Cl substituting for one W atom at a depth of 4.6 Å in W(100); rev-vdW-DF2 (remark: this method missed its lab check on pure metals); E_sub (Cl from HCl(g) − ½H2(g), W to W(s)): 5.09 eV
Zn_Si in TiSi2(111) (C54 phase, Si termination, depth 4.4 Å), cell edges a₀ < b₀ < c₀; RPBE on rescaled rev-vdW-DF2 geometries (remark: the same calculation in rev-vdW-DF2 missed its lab check on pure metals; the clean surface is partly reconstructed); substitution energy of Zn for Si relative to bulk Zn and bulk Si: 0.88 eV
I substituting for one Ir atom at a depth of 4.4 Å in Al/Ir-terminated IrAl(110); BEEF-vdW on rescaled rev-vdW-DF2 geometries (remark: the same calculation in rev-vdW-DF2 missed its lab check on pure metals); E_sub (I from HI(g) − ½H2(g), Ir to Ir(s)): 7.08 eV
(111) face of rhodium with one hydrogen atom incorporated substitutionally in its first atomic layer, H sits at the side of the vacancy, whose formation is included; BEEF-vdW on rescaled rev-vdW-DF2 geometries (remark: the same calculation in rev-vdW-DF2 missed its lab check on pure metals); substitution energy (H taken from gaseous ½ H2, Rh returned to solid Rh): 0.92 eV; solute segregation energy (zero at the corresponding site 4.3 Å deep, negative where this site is more stable): -1.06 eV
Sc-terminated ScSi(010) with one Si atom 5.4 Å below the surface replaced by B, axes c < a < b; rev-vdW-DF2 (remark: this method missed its lab check on pure metals; run without spin, though it may be magnetic); substitutional incorporation energy (B source: gaseous BH3 minus 3/2 H2, Si sink: crystalline Si): -0.09 eV
Hf substituting for one Cu atom at a depth of 1.2 Å in Cu(110); RPBE on rescaled rev-vdW-DF2 geometries (remark: the same calculation in rev-vdW-DF2 missed its lab check on pure metals); substitution energy of Hf for Cu relative to bulk Hf and bulk Cu: 0.11 eV; solute segregation energy (zero at the corresponding site 3.7 Å deep, negative where this site is more stable): -0.21 eV
Pt in place of one Si atom 1.5 Å below the Si-terminated IrSi(011) surface, axes b < a < c; r2SCAN+rVV10 on rescaled rev-vdW-DF2 geometries (remark: the same calculation in rev-vdW-DF2 missed its lab check on pure metals); substitution energy of Pt for Si relative to bulk Pt and bulk Si: 2.72 eV
Ru in place of one Al atom 5.3 Å below the Al-terminated Al3Ta(110) surface; RPBE on rescaled rev-vdW-DF2 geometries (remark: the same calculation in rev-vdW-DF2 missed its lab check on pure metals); substitution energy of Ru for Al relative to bulk Ru and bulk Al: 0.64 eV
Zn_Ti in a-TiN, unweighted average over sites; r2SCAN (remark: not checked against measurements; a learned potential made the glass); ΔE_sub, reference: bulk Zn, bulk Ti: 3.09 eV
Br substituting for one Pt atom at a depth of 4.6 Å in Pt(111); RPBE on rescaled rev-vdW-DF2 geometries (remark: the same calculation in rev-vdW-DF2 missed its lab check on pure metals); E_sub (Br from HBr(g) − ½H2(g), Pt to Pt(s)): 3.47 eV
P substituting for one Ru atom at a depth of 3.0 Å in Ru(10-10); BEEF-vdW on rescaled rev-vdW-DF2 geometries (remark: the same calculation in rev-vdW-DF2 missed its lab check on pure metals); substitutional incorporation energy (P source: gaseous PH3 minus 3/2 H2, Ru sink: crystalline Ru): 0.57 eV; solute segregation energy (zero at the corresponding site 4.6 Å deep, negative where this site is more stable): 0.17 eV
Si-terminated tetragonal WSi2(112) surface with one Si atom at 2.5 Å depth replaced by H, H sits at the side of the vacancy, whose formation is included; r2SCAN+rVV10 on rescaled rev-vdW-DF2 geometries (remark: the same calculation in rev-vdW-DF2 missed its lab check on pure metals); substitution energy (H taken from gaseous ½ H2, Si returned to solid Si): 1.74 eV; solute segregation energy (zero at the corresponding site 4.4 Å deep, negative where this site is more stable): -0.51 eV
Pt in place of one Si atom 0.4 Å below the Si-terminated TaSi2(10-12) surface; rev-vdW-DF2 (remark: this method missed its lab check on pure metals); substitution energy of Pt for Si relative to bulk Pt and bulk Si: 0.43 eV; solute segregation energy (zero at the corresponding site 4.2 Å deep, negative where this site is more stable): -0.48 eV
B_Si defect in the topmost plane of the Si-terminated (111) surface of NiSi2; rev-vdW-DF2 (remark: this method missed its lab check on pure metals); substitutional incorporation energy (B source: gaseous BH3 minus 3/2 H2, Si sink: crystalline Si): 0.23 eV; solute segregation energy (zero at the corresponding site 4.6 Å deep, negative where this site is more stable): -0.20 eV
substitutional Ag on the Rh site 0.5 Å below the Si-terminated (011) surface of MnP-type RhSi, b < a < c setting; rev-vdW-DF2 (remark: this method missed its lab check on pure metals); substitution energy of Ag for Rh relative to bulk Ag and bulk Rh: 1.55 eV; solute segregation energy (zero at the corresponding site 3.3 Å deep, negative where this site is more stable): -0.46 eV
Si-terminated NbSi2(10-12) with one Nb atom 1.2 Å below the surface replaced by C, off-site relaxation of C; BEEF-vdW on rescaled rev-vdW-DF2 geometries (remark: the same calculation in rev-vdW-DF2 missed its lab check on pure metals; metastable, as the impurity lies over 1 eV lower away from the site); formation energy of substitutional C at the Nb site with respect to CH4(g) − 2 H2(g) and Nb(s): 5.85 eV; solute segregation energy (zero at the corresponding site 4.1 Å deep, negative where this site is more stable): -1.25 eV
Ni substituting for one Sc atom at a depth of 0.2 Å in Al/Sc-terminated Al3Sc(111); r2SCAN+rVV10 on rescaled rev-vdW-DF2 geometries (remark: the same calculation in rev-vdW-DF2 missed its lab check on pure metals); substitutional formation energy referenced to ferromagnetic solid Ni and to solid Sc: 1.60 eV; solute segregation energy (zero at the corresponding site 4.9 Å deep, negative where this site is more stable): -0.60 eV
S in place of one Rh atom 0.2 Å below the Al/Rh-terminated RhAl(110) surface, S relaxes off the site; BEEF-vdW on rescaled rev-vdW-DF2 geometries (remark: the same calculation in rev-vdW-DF2 missed its lab check on pure metals; metastable, as the impurity lies lower away from the site); E_f(S_Rh) referenced to H2S(g) − H2(g) and solid Rh: 0.51 eV; solute segregation energy (zero at the corresponding site 4.3 Å deep, negative where this site is more stable): -3.36 eV
(111) face of molybdenum with one tungsten atom incorporated substitutionally in its first atomic layer; rev-vdW-DF2 (remark: this method missed its lab check on pure metals); substitution energy of W for Mo relative to bulk W and bulk Mo: 0.41 eV; solute segregation energy (zero at the corresponding site 5.2 Å deep, negative where this site is more stable): 0.39 eV
Si-terminated ZrSi2(021) with one Zr atom 1.1 Å below the surface replaced by Mo, axes c < a < b; BEEF-vdW on rescaled rev-vdW-DF2 geometries (remark: the same calculation in rev-vdW-DF2 missed its lab check on pure metals); substitution energy of Mo for Zr relative to bulk Mo and bulk Zr: 1.19 eV; solute segregation energy (zero at the corresponding site 4.6 Å deep, negative where this site is more stable): -0.56 eV
P-doped stepped Ir(211) (one dopant atom on the Ir site 0.7 Å below the surface); RPBE on rescaled rev-vdW-DF2 geometries (remark: the same calculation in rev-vdW-DF2 missed its lab check on pure metals); substitutional incorporation energy (P source: gaseous PH3 minus 3/2 H2, Ir sink: crystalline Ir): -0.34 eV; solute segregation energy (zero at the corresponding site 4.6 Å deep, negative where this site is more stable): -1.85 eV
single Si-for-Cu substitution 1.0 Å under the terminating Al plane of θ-CuAl2(001); rev-vdW-DF2 (remark: this method missed its lab check on pure metals); substitution energy of Si for Cu relative to bulk Si and bulk Cu: 0.70 eV
Cu substituting for one Ni atom at a depth of 0.3 Å in Ni/Si-terminated NiSi(111), b < a < c setting; RPBE on rescaled rev-vdW-DF2 geometries (remark: the same calculation in rev-vdW-DF2 missed its lab check on pure metals); Cu-on-Ni substitutional formation energy E_form with chemical potentials from the elemental solids (Ni ferromagnetic): 0.83 eV; solute segregation energy (zero at the corresponding site 4.0 Å deep, negative where this site is more stable): -0.40 eV
Sb in place of one Si atom in the top plane of the Ru/Si-terminated CsCl-type RuSi(110) surface, off-site relaxation of Sb; r2SCAN+rVV10 on rescaled rev-vdW-DF2 geometries (remark: the same calculation in rev-vdW-DF2 missed its lab check on pure metals); substitutional incorporation energy (Sb source: gaseous SbH3 minus 3/2 H2, Si sink: crystalline Si): -1.75 eV; solute segregation energy (zero at the corresponding site 4.2 Å deep, negative where this site is more stable): -3.13 eV
single Ga-for-Al substitution in the surface plane of NiAl(110) with mixed Al/Ni termination; RPBE on rescaled rev-vdW-DF2 geometries (remark: the same calculation in rev-vdW-DF2 missed its lab check on pure metals); substitutional incorporation energy (Ga source: gaseous GaH3 minus 3/2 H2, Al sink: crystalline Al): -1.01 eV; solute segregation energy (zero at the corresponding site 4.2 Å deep, negative where this site is more stable): -0.44 eV
boron incorporated substitutionally at one lattice site 3.4 Å into ferromagnetic nickel from its (100) surface; BEEF-vdW on rescaled rev-vdW-DF2 geometries (remark: the same calculation in rev-vdW-DF2 missed its lab check on pure metals); E_sub (B from BH3(g) − 3/2 H2(g), Ni to FM bulk Ni): -0.08 eV; solute segregation energy (zero at the corresponding site 5.2 Å deep, negative where this site is more stable): 0.03 eV
Cu in place of one Ta atom 2.2 Å below the Ta(110) surface; BEEF-vdW on rescaled rev-vdW-DF2 geometries (remark: the same calculation in rev-vdW-DF2 missed its lab check on pure metals); substitution energy of Cu for Ta relative to bulk Cu and bulk Ta: 0.98 eV; solute segregation energy (zero at the corresponding site 4.6 Å deep, negative where this site is more stable): 0.28 eV
Zn substituting for one Al atom at a depth of 4.7 Å in Al(111); r2SCAN+rVV10 on rescaled rev-vdW-DF2 geometries (remark: the same calculation in rev-vdW-DF2 missed its lab check on pure metals); substitution energy of Zn for Al relative to bulk Zn and bulk Al: 0.18 eV
Rh_Ta in a-Ta4N5, unweighted average over sites; PBEsol on r2SCAN geometries (remark: not checked against measurements; a learned potential made the glass); ΔE_sub, reference: bulk Rh, bulk Ta: 2.09 eV
Mo_W in a-WN, unweighted average over sites; PBEsol on r2SCAN geometries (remark: not checked against measurements; a learned potential made the glass); ΔE_sub, reference: bulk Mo, bulk W: -0.34 eV
one Ru atom filling a single Mo vacancy 1.1 Å beneath the Si-terminated (112) facet of tetragonal-phase MoSi2; RPBE on rescaled rev-vdW-DF2 geometries (remark: the same calculation in rev-vdW-DF2 missed its lab check on pure metals); substitution energy of Ru for Mo relative to bulk Ru and bulk Mo: -0.33 eV; solute segregation energy (zero at the corresponding site 5.0 Å deep, negative where this site is more stable): -0.37 eV
Al in place of one Ti atom 2.2 Å below the TiN(100) surface; BEEF-vdW on rescaled rev-vdW-DF2 geometries (remark: the same calculation in rev-vdW-DF2 missed its lab check on pure metals); substitution energy of Al for Ti relative to bulk Al and bulk Ti: 1.63 eV; solute segregation energy (zero at the corresponding site 4.2 Å deep, negative where this site is more stable): 0.09 eV